cubic AsCu3Se4 (space group #215), substitutional antimony impurity at the selenium site (Sb_Se), 1 in 16 by r2SCAN+D3(BJ)-ATM (remark: doubtful: it includes the strain energy of another functional's geometry) -> ΔE_sub 0.97 eV